Calculated properties

Calculations on PdGeSb (space group P2₁/c, #14) (face: (1 0 0)) with r2SCAN (remark: on (100)) yield a potential of zero charge in r2SCAN of 0.13 V and a double layer's capacitance in r2SCAN of 14.6 μF/cm².
With r2SCAN, we obtain for Pd₃Te₄ (space group R3̄m, #166) (remark: on (0001)) a potential of zero charge in r2SCAN of 0.17 V and a double layer's capacitance in r2SCAN of 14.0 μF/cm².